La3RuC4 (C2/m); r²SCAN; ⟨V_Bader⟩(La) 21.8 Å3; ⟨V_Bader⟩(Ru) 21.1 Å3; ⟨V_Bader⟩(C) 13.9 Å3